Computed values

Within r2SCAN, a Ga atom (bonded to 4 O; 3.38 Å from the defect) at interstitial H (charge +1; as a hydroxyl; nearest metals Ga at 2.4 Å, Zn at 2.6 Å, Ga at 3.2 Å, In at 3.2 Å and Ga at 3.4 Å) in a-InGaZnO4 (low density, 4.75 g/cc) (remark: such values missed their lab check; a learned potential made the glass; includes a lasting rearrangement of the glass) is found to have a ⁷¹Ga quadrupole coupling C_Q (eQV_zz/h) of -17.3 MHz and an asymmetry parameter η of the electric field gradient tensor of 0.83.